Simulation summary

- RbKBrI (P4/mmm), (110) surface, 14.1 Å film: PBE+D3(BJ) surface energy 0.2 J/m2
- (101) bismuth oxysulfide surface (No. 139), film thickness 3.7 Å: PBE surface energy 0.2 J/m2
- (010) Ti<sub>2</sub>Hf<sub>2</sub>CN surface (No. 65), film thickness 7.6 Å: PBE surface energy 2.4 J/m2
- (110) Heusler InMnNi<sub>2</sub> surface, film thickness 6.3 Å: PBEsol surface energy 1.6 J/m2
- (100) TaNO surface (No. 12), film thickness 6.2 Å: MS2 (remark: doubtful: it includes the strain energy of another functional's geometry) surface energy 0.8 J/m2
- PdNiSeTe (P3m1), (11-20) surface, 5.9 Å film: PBE surface energy 0.4 J/m2
- (11-20) B<sub>4</sub>N<sub>3</sub>P surface (No. 156), film thickness 5.4 Å: PBEsol surface energy -0.2 J/m2
- Mn2NiZn (P4/mmm), (110) surface, 4.1 Å film: PBEsol (remark: doubtful: it includes the strain energy of another functional's geometry) surface energy 1.8 J/m2
- (100) Al<sub>4</sub>CuRu surface (No. 97), film thickness 9.0 Å: PBE surface energy 1.6 J/m2
- (0001) 2H-elemental silver surface, film thickness 9.5 Å: EAM (force field) surface energy 0.6 J/m2; vs lab value: Ag (Fm-3m): mean surface energy = 1.13 J/m² (solid-vapor)
- (10-10) L11 CuNi surface (No. 166), film thickness 5.8 Å: MEAM (force field) surface energy 1.6 J/m2
- HfMoFe2Sb2 (R3m), (11-20) surface, 6.3 Å film: PBEsol (remark: doubtful) surface energy 2.1 J/m2
- (100) Hf<sub>4</sub>N<sub>3</sub> surface (No. 139), film thickness 11.3 Å: PBEsol (remark: doubtful: it includes the strain energy of another functional's geometry) surface energy 1.9 J/m2
- W2Mo (Fmmm), (001) surface, 6.7 Å film: PBE surface energy 3.3 J/m2
- (110) Al<sub>2</sub>RhCo surface (No. 123), film thickness 8.3 Å: optB88-vdW (remark: doubtful: it includes the strain energy of another functional's geometry) surface energy 2.1 J/m2
- baddeleyite-type TiO2 (P21/c), (100) surface, 9.4 Å film: r²SCAN surface energy 1.3 J/m2; vs lab value: TiO2 (rutile, P42/mnm): mean surface energy = 2.2 J/m² (surface enthalpy)
- (010) Mo<sub>5</sub>Nb surface (No. 65), film thickness 4.5 Å: PBEsol surface energy 2.9 J/m2
- (110) zircon-type thorium orthosilicate surface, film thickness 12.6 Å: vdW-DF-cx (remark: doubtful: it includes the strain energy of another functional's geometry) surface energy 1.3 J/m2
- (100) AlCuAg surface (No. 107), film thickness 7.9 Å: EAM (force field) surface energy 1.3 J/m2
- (11-20) ordered Cd<sub>0.5</sub>Zn<sub>0.5</sub>Te surface (No. 160), film thickness 6.8 Å: PET-OMAD-S (machine-learned potential) surface energy 0.3 J/m2
- VMo4 (Fmmm), (010) surface, 4.4 Å film: MACE-MPA-0 (machine-learned potential) surface energy 2.6 J/m2
- RbBiO2 (C2/c), (001) surface, 7.6 Å film: PBE surface energy 0.3 J/m2
- (010) NbTiSi<sub>4</sub> surface (No. 38), film thickness 3.5 Å: PBE (remark: doubtful: it includes the strain energy of another functional's geometry) surface energy 2.0 J/m2
- TaW3 (Fm-3m), (110) surface, 4.5 Å film: PBE surface energy 3.1 J/m2
- (010) AuCa<sub>3</sub> surface (No. 62), film thickness 9.7 Å: r²SCAN surface energy 0.5 J/m2
- rock-salt PbSe (Fm-3m), (001) surface, 9.1 Å film: PET-MAD-S 1.6 (machine-learned potential) surface energy 0.3 J/m2
- (001) palladium ditelluride surface (No. 205), film thickness 6.7 Å: PET-OMat-S (machine-learned potential) surface energy 0.2 J/m2
- ZrO2 (Pca21), (100) surface, 7.9 Å film: PBE (remark: doubtful: it includes the strain energy of another functional's geometry) surface energy 1.2 J/m2; vs lab value: ZrO2 (amorphous): mean surface energy = 0.7 J/m² (surface enthalpy, derived from calorimetric data)
- In4GaAs2Bi3 (I-4m2), (100) surface, 6.9 Å film: SevenNet-0 (machine-learned potential) surface energy 0.3 J/m2
- (100) ordered Si<sub>1.5</sub>Ge<sub>0.5</sub>C surface (No. 119), film thickness 6.5 Å: revPBE+D3(BJ) (remark: doubtful: it includes the strain energy of another functional's geometry) surface energy 1.7 J/m2
- (11-20) ordered InAs<sub>0.5</sub>Sb<sub>0.5</sub> surface (No. 160), film thickness 6.7 Å: PBEsol surface energy 0.5 J/m2
- (010) MnP-type SnPd surface, film thickness 7.9 Å: PBEsol surface energy 1.2 J/m2